[r2SCAN+rVV10] tetragonal Ru2NiAl3 [P4/mmm]: energy of formation = -0.72 eV per atom
[TM] FeSi2 [Fm-3m], (110) surface, 5.7 Å film: density of states within about 0.2 eV of the Fermi level = 0.703 states/eV per atom
[r2SCAN+SOC] tetragonal Pd5AgZn4 [P4/mmm]: density of states within about 0.4 eV of the Fermi level = 0.249 states/eV per atom
[SevenNet-0 (machine-learned potential)] orthorhombic YbPtGe [Pnma]: energy of formation = -1.05 eV per atom
[SCAN+rVV10] Bi2IBr5 [P1]: volume = 36.5 Å³ per atom
[DFT (PBEsol)] BaSr4Ca8 [C2/m], (100) surface, 12.6 Å film: mean distance to the nearest neighbour = 3.825 Å, distance between the film's outermost nuclei = 12.07 Å, shortest distance between two atoms = 3.691 Å
[DFT (PBEsol)] tetragonal Au2In [I4/mmm]: density of states within about 0.4 eV of the Fermi level = 0.327 states/eV per atom
[SevenNet-l3i5 (machine-learned potential)] cubic InTe [Fm-3m], point defect Au_In, 1-in-16 replacement: substitution energy = 0.68 eV